Calculated properties

| Formula | Symmetry | Functional | Remark | Formation enthalpy [eV per atom] |
|---|---|---|---|---|
| tetragonal LaSi₂TaO₈ | I4̄m2 | DFT-PBEsol | - | -2.91 |
| hexagonal WTi₂C₂Si | P6̄m2 | DFT (LDA) | - | -0.67 |
| rhombohedral ZnCd₂BeS₄ | R3m | optB86b-vdW | doubtful: it includes the strain energy of another functional's geometry | -0.79 |
| orthorhombic Be₂CdSTe₂ | C222 | SOGGA | - | -0.21 |